Computed values

compound, system, method, remark, "singlet–quintet electronic energy gap, E(singlet) − E(quintet) [eV]"
gaseous MoCl(NCMe)⁻, "quintet, rearranged, anion of: (acetonitrile)chloromolybdenum", ωB97M-V//ωB97X-D3(BJ), "the singlet is spin-contaminated, so the true gap may differ much", 0.58